Simulation summary

Ba2Ir4Sn3Sb (P-4m2) by DFT-r2SCAN → small-sphere absorption in water over the 400–700 nm range 23 μm²/μm³, small-sphere absorption in water over the 700–1350 nm range 5.5 μm²/μm³
Mg4VRh5 (P4/mmm) by DFT-r2SCAN → magnetization M 0.05 Bohr magnetons per atom
SrRhF6 (R-3) by DFT-r2SCAN → shear modulus 28.3 GPa, elastic modulus (E) 71.9 GPa, Poisson's ratio ν 0.27, density ρ 4.96 g/cm^3, incompressibility K 51.8 GPa, universal elastic anisotropy (A_U) 0.34
GaPSe4 (P21/c) by r²SCAN+rVV10 → average Bader charge of Ga 1.07 e, average Bader charge of P 0.50 e, average Bader charge of Se -0.39 e
Ba2Mg3In (R-3m) by DFT-r2SCAN → plasma energy 3.34 eV, root-mean-square Fermi velocity 4.13 ×10⁵ m/s, figure of merit ρ_0λ 19.9 ×10⁻¹⁶ Ω m², smallest principal plasma frequency 3.20 eV, largest intraband plasma frequency 3.61 eV, resistivity–mean free path product along the best axis 17.2 ×10⁻¹⁶ Ω m²
Zr4IrSi (P4/mcc) by DFT-r2SCAN → small-sphere absorption in water over the 400–700 nm range 16 μm²/μm³, small-sphere absorption in water over the 700–1350 nm range 4.8 μm²/μm³
ScTi2SnN (P4/mmm), 119Sn Mössbauer parameters by DFT-r2SCAN → isomer shift at Sn nuclei (CaSnO3 or SnO2 standard) 1.57 mm/s, Sn Mössbauer ΔE_Q -0.28 mm/s, main component V_zz of the EFG tensor at Sn 3.31 ×10²¹ V/m², tin electric field gradient (EFG) asymmetry parameter 0.23
Sr2NiPt (Amm2) by DFT-r2SCAN → formation energy per atom -0.46 eV/atom
Ba3Ga2SnGe (Imm2) by DFT-r2SCAN → unscreened Drude plasma energy 2.09 eV, lowest bare plasma energy over all polarisations 0.75 eV, energy of the lowest-lying plasmon 10.38 eV, interband absorption onset energy 0.30 eV, solar absorptance α_s (opaque) 58 %, T_lum (film thickness 10 nm) 27 %
ScNi4B (P6/mmm) by DFT-r2SCAN → incompressibility 188 GPa
C22H40N14S4 (P-1) by r²SCAN+rVV10 shifted to the HSE06 gap → direct absorption edge (α = 1 μm⁻¹) 3.93 eV, calculated onset–gap separation (E_onset − E_gap) 0.07 eV, direct absorption edge (α = 10 μm⁻¹) 4.99 eV, direct contribution to the absorption coefficient at 589 nm 0.00 per μm, ideal solar cell efficiency for a 0.5 μm thick absorber with direct absorption only 0.1 %
HfNbSb (Pnma) by DFT-r2SCAN → real part of the dielectric function at 633 nm 4.0, ε_2 at 633 nm 22
LaIr2Ge4 (Pnma) by DFT-r2SCAN → distance between the nearest iridium and germanium atoms 2.53 Å, distance between the nearest lanthanum and germanium atoms 3.01 Å
Sr3Ca4Au4 (Immm) by DFT-r2SCAN → small-sphere absorption in water over the 400–700 nm range 55 μm²/μm³, small-sphere absorption in water over the 700–1350 nm range 6.0 μm²/μm³
Ca2LaZn2 (P4/mbm) by DFT-r2SCAN → wavelength of the reflectance dip 740 nm, reflectance at the dip 59 %
BaPdGaGe2 (I-4m2) by DFT-r2SCAN → width of the energy range where the principal components of Re ε differ in sign 0.00 eV, mean ε2 over 800–2500 nm (interband only, no Drude term) 35